Within HSE06+D3, Cd2I3Br (Pm) is found to have a mean separation ⟨d⟩ between bromine and its 3 closest neighbors of 2.848 angstrom and a mean separation ⟨d⟩ between iodine and its 3 closest neighbors of 2.984 angstrom.